| Compound | Symmetry | Case | Functional | Remark | Result |
|---|---|---|---|---|---|
| ZnAuAg3 | Cm | Cm order with 100% unlike pairs | HSE | - | density of states within about 0.4 eV of the Fermi energy 0.227 states/eV per atom |
| ZrCo<sub>2</sub>Si<sub>2</sub> | I4/mmm | - | MS0 | - | density of states within about 0.4 eV of the Fermi energy 0.399 states/eV per atom |
| Fe<sub>10</sub>CoPd | P-1 | - | r²SCAN | - | density of states within about 0.4 eV of the Fermi energy 0.484 states/eV per atom; spin polarization around the Fermi energy -49.32 %; highest spin magnetic moment among all atomic sites 2.934 μ_B |
| SrCuO<sub>6</sub>I | P-31c | -2% biaxial strain in the (0001) plane | GGA-PBEsol | doubtful: the average over energy may be far from the value at the Fermi level itself, and can even change the other way | density of states within about 0.4 eV of the Fermi energy 0.557 states/eV per atom |